Calculated properties

DFT-r2SCAN gives the (100) facet of Mg3Zn8InTe12 (P1) (remark: may be polar) a surface energy of 0.35 J/m². DFT-HSE06 predicts that Mn11ScGe11BO36 (P1) has a calculated band gap of 2.77 eV. DFT-r2SCAN gives the (210) facet of Zr2MnGe2 (P4/mbm) a work function φ of 3.64 eV. r2SCAN+rVV10 predicts that Sc5GeTe4 (I4/m) has a mass density of 5.50 g/cm^3, a formation energy with respect to competing phases of 24 meV atom⁻¹, a cohesive energy of 4.81 eV atom⁻¹ and a density of states at the Fermi energy of 0.61 per eV per atom. r2SCAN+rVV10 predicts that CsIn2SbSe2 (P-4m2) has a shear modulus of 16 GPa and a Young modulus of 42 GPa. DFT-r2SCAN gives Li3TlF6 (P21/c) an ion-clamped dielectric constant (r²SCAN) of 2.40. DFT-r2SCAN gives Zr16PbC8Te7 (P-6m2) a volume per atom of 18.3 Å³ per atom. DFT-r2SCAN predicts that Na2ReN3 (Cmc2_1) has a volume per atom of 15.9 Å³ per atom.